Computed values

1. PbRhF6 (R-3), with the lattice vectors of SnRhF6: r²SCAN theoretical VBM–CBM gap 0.00 eV
2. Zn2SnSiBi4 (I-4): HSE06 theoretical VBM–CBM gap 0.00 eV